First-principles data

[r2SCAN+rVV10] Ruddlesden-Popper ZrSr2O4, (101)-oriented surface: γ_surf = 1.16 J m⁻²
[r2SCAN+rVV10] Mg3MnTe4 (I-42m), (001) surface: γ_surf = 0.60 J m⁻²
[r2SCAN+rVV10] Ag3SiTe4 (I-42m, no. 121), (114)-oriented surface: γ_surf = 0.39 J m⁻²
[DFT-r2SCAN] Cu2YSb2 (Cmcm, no. 63), (010)-oriented surface (remark: perhaps lowered by a distortion): γ_surf = 0.82 J m⁻²
[DFT-r2SCAN] VSmO4 (I4_1/amd, no. 141), (310)-oriented surface: γ_surf = 0.78 J m⁻²
[r2SCAN+rVV10] BiGa (P4/nmm, no. 129), (103)-oriented surface: γ_surf = 0.38 J m⁻²
[r2SCAN+U] Ti2V4O9 (P-3c1), (0001) surface: γ_surf = 1.55 J m⁻²
[DFT-r2SCAN] SrSn3Se4 (Pm), (001) surface: γ_surf = 0.33 J m⁻²
[DFT-r2SCAN] CuLu2CsSe4 (Cmcm, no. 63), (001)-oriented surface: γ_surf = 0.40 J m⁻²
[DFT-r2SCAN] Sc2TiPt3 (Immm), (110) surface: γ_surf = 1.60 J m⁻²
[DFT-r2SCAN] Sc4CoRu3 (I4/mmm), (101) surface: γ_surf = 1.99 J m⁻²
[DFT-r2SCAN] Na3GaS3 (P21/c), (10-2) surface, another cut: γ_surf = 0.38 J m⁻²